## Sr7Ru12O36(O2)2 in P-1
r2SCAN results
formation enthalpy: -1.62 eV per atom